Calculated properties

According to r2SCAN+rVV10, monoclinic C6H16Cl2N2Pd (Cc) has a Bader volume averaged over N sites of 8.0 Å³, a Bader volume averaged over H sites of 6.1 Å³, a Bader volume averaged over Pd sites of 20.3 Å³, a Bader volume averaged over C sites of 8.6 Å³ and a Bader volume averaged over Cl sites of 30.9 Å³.
At the r2SCAN level, tetragonal Nb2VMo3 (P4/mmm) (remark: metallic, and in good metals electrons carry most of the heat) shows a ratio of bulk modulus to shear modulus of 3.40, a longitudinal speed of sound of 5.89 km/s, a S-wave velocity VS of 2.71 km/s, an average sound velocity of 3.05 km/s, a characteristic Debye temperature Θ of 361 K and a minimum lattice thermal conductivity of 1.0 W/m-K.
According to r2SCAN shifted to the HSE06 gap, orthorhombic NH4Cu(HSeO3)2Cl (Pnma) has a photon energy at which the direct absorption coefficient reaches 1 μm⁻¹ of 4.06 eV, a theoretical optical absorption onset relative to Eg of 0.04 eV, a photon energy at which the direct absorption coefficient reaches 10 μm⁻¹ of 4.25 eV, an α_dir(589 nm) of 0.00 per μm and an ideal solar cell efficiency for a 0.5 μm thick absorber with direct absorption only of 0.0 %.
According to r2SCAN, cubic CaYPdAg (F-43m) has an interband ε2 at 3 eV of 5.9 and an interband ε2 at 5 eV of 7.4.
According to r2SCAN, tetragonal TiV2Au (P4_2/mmc) has a V quadrupolar coupling constant CQ (absolute value) of 1.25 MHz and a highest pure quadrupole resonance frequency of vanadium of 0.261 MHz.
At the r2SCAN level, Ba2Co2As2N (P-1) shows an As 4p PDOS per atom integrated over occupied states of 4.2, a band center ε_4p − EF of occupied As states of -2.95 eV, a N 2p PDOS per atom integrated over occupied states of 4.3 and a band center ε_2p − EF of occupied N states of -4.25 eV.
At the r2SCAN level, antiperovskite Li3OBr (Pm-3m) shows a Bader volume averaged over Li sites of 3.3 Å³, a Bader volume averaged over O sites of 18.6 Å³ and a Bader volume averaged over Br sites of 33.3 Å³.
At the r2SCAN level, hexagonal Hf6RhBi2 (P-62m) shows a N(EF) including spin-orbit coupling of 0.52 per eV per atom.